Within r2SCAN, monoclinic Ce$_4$N$_2$Se$_3$ in C2/c is found to have an average QTAIM charge of Ce of 1.81 e, an average QTAIM charge of N of -1.66 e and an average QTAIM charge of Se of -1.31 e.
monoclinic LiSe$_6$Tl$_3$Zr$_2$ in C2/m was studied in r2SCAN+rVV10, where its average QTAIM charge of Li equals 0.90 e, its average QTAIM charge of Tl equals 0.57 e, its average QTAIM charge of Zr equals 2.04 e and its average QTAIM charge of Se equals -1.12 e.
Within r2SCAN, CGeNb$_2$ MAX phase in P6$_3$/mmc is found to have an average QTAIM charge of Nb of 1.39 e, an average QTAIM charge of Ge of -0.92 e and an average QTAIM charge of C of -1.86 e.
Ba2NiPt4Sn3 in P-4m2 was studied in r2SCAN, where its average QTAIM charge of Ba equals 1.31 e, its average QTAIM charge of Ni equals 0.16 e, its average QTAIM charge of Pt equals -1.11 e and its average QTAIM charge of Sn equals 0.56 e.
monoclinic CeInNa$_2$Se$_4$ in P2/m was studied in r2SCAN+rVV10, where its average QTAIM charge of Na equals 0.86 e, its average QTAIM charge of Ce equals 1.81 e, its average QTAIM charge of In equals 1.24 e and its average QTAIM charge of Se equals -1.19 e.
triclinic Al$_2$GaV$_6$ in P$\bar{1}$ was studied in r2SCAN, where its average QTAIM charge of V equals 0.21 e, its average QTAIM charge of Ga equals -0.94 e and its average QTAIM charge of Al equals -0.15 e.
monoclinic Ba$_3$In$_7$Pt$_4$ in C2/m was studied in r2SCAN, where its average QTAIM charge of Ba equals 1.23 e, its average QTAIM charge of Pt equals -1.33 e and its average QTAIM charge of In equals 0.23 e.
Within r2SCAN+rVV10, Cs2Sr2BiAs in P4mm is found to have an average QTAIM charge of Cs of 0.68 e, an average QTAIM charge of Sr of 1.33 e, an average QTAIM charge of Bi of -1.97 e and an average QTAIM charge of As of -2.05 e.